Simulation summary

optB88-vdW predicts that a Cr atom occupying a vanadium lattice site in Ba2VS4 (P21/m) (1 out of 4) (remark: doubtful: it includes the strain energy of another functional's geometry) has a substitution energy E_sub of 0.89 eV.